Computed values

1. Al1 Bi5 Y4 (I4/m): PET-OMAD-S (machine-learned potential) lowest zone-centre optic mode frequency (negative when imaginary) -34.68 cm⁻¹
2. Ag2 Au5 Mg1 (I4/mmm): EAM (force field) lowest zone-centre optic mode frequency (negative when imaginary) 55.40 cm⁻¹
3. LaPdAl (P-6m2): PBEsol lowest zone-centre optic mode frequency (negative when imaginary) 97.11 cm⁻¹
4. Co6Zn3Al2Ga (Cmmm): PBEsol lowest zone-centre optic mode frequency (negative when imaginary) 95.19 cm⁻¹